Crystal & Symmetry & Case & Theory & Remark & Result & experiment \\
\hline
Al₃GaGd₂ & R3̄m & - & r2SCAN & - & bulk modulus 82 GPa & - \\
Sn₂CsBr₅ & I4/mcm & - & r2SCAN+rVV10 & - & density 4.73 g/cm³; energy above competing phases -21 meV/atom; cohesive energy 3.07 eV/atom & - \\
PaNI & R3̄m & - & vdW-DF-cx & - & net moment 0.0 μB per atom & - \\
B1 SrS & - & - & PBE & - & energy of formation -2.2 eV per atom & formation enthalpy -472.4 kJ/mol (298 K) \\
NaMoO3 & R-3 & - & r2SCAN & - & energy of formation -2.1 eV per atom & - \\
Ba₂Be₂O₇B₂ & P312 & - & r2SCAN & - & density 4.38 g/cm³; energy above competing phases -7 meV/atom; cohesive energy 6.37 eV/atom & - \\
BaCd2P2 & P-3m1 & - & r2SCAN+rVV10 & - & density 5.56 g/cm³; energy above competing phases -85 meV/atom; cohesive energy 3.15 eV/atom & - \\
BeB₂C₂ & Pmc2₁ & - & r2SCAN & - & energy of formation -0.1 eV per atom & - \\
ReHg₃O₆ & P1̄ & - & r2SCAN+rVV10 & - & shear modulus 8 GPa; Young's modulus 22.2 GPa & - \\
YCo13 & Fm-3c & - & r2SCAN & - & net moment 1.6 μB per atom & - \\
CrPt4CuZn4 & P4mm & - & PBE & - & volume 14 Å³ per atom & - \\
Fe₂RbOCl₅ & P1̄ & - & r2SCAN+U & - & density 2.68 g/cm³; energy above competing phases 27 meV/atom & - \\
L12 AlZr₃ & - & - & r2SCAN & - & energy of formation -0.3 eV per atom & - \\
GeF2 & Fm-3m & - & PBE & - & energy of formation -1.9 eV per atom & GeF2 (P212121): formation enthalpy -157.35 kcal/mol, or -2.2745 eV/atom (298 K) \\
K2Al2As2O7 & R-3m & - & r2SCAN+rVV10 & - & energy of formation -2.3 eV per atom & - \\
BaBOF₃ & P2₁/c & - & DD-r2SCANH with spin-orbit coupling & - & excess of the least direct gap over the band gap by DD-r2SCANH 0.15 eV & - \\
Cu₄IBr₂Cl & P4̄2m & - & r2SCAN+rVV10 & - & net moment 0.0 μB per atom & - \\
PtNa₂H₆ & Fm3̄m & - & HSE06 & - & calculated least direct gap 5.46 eV; density 4.20 g/cm³ & - \\
Rh₂RuFe₃ & P3̄m1 & - & r2SCAN & - & net moment 2.3 μB per atom & - \\
CrWSi & Cmcm & - & r2SCAN & - & energy of formation -0.2 eV per atom & - \\
Ni₄CaP₂ & P4₂/mnm & - & r2SCAN+rVV10 & - & energy of formation -0.7 eV per atom & - \\
CuC₄N₃ & C2/c & - & r2SCAN+rVV10 & without LO-TO splitting & top optical phonon 2294 cm⁻¹ & - \\
Pt₂KSi₂ & I4/mmm & ISPIN = 1 & r2SCAN & - & density 8.45 g/cm³; cohesive energy 4.84 eV/atom; states at Fermi level 0.41 per eV per atom & - \\
VCo₂O₄ & P4₁ & - & r2SCAN+U & - & net moment 0.1 μB per atom & VCo2O4 (spinel, Fd-3m): saturation moment per atom 0.03 μB (4.2 K) \\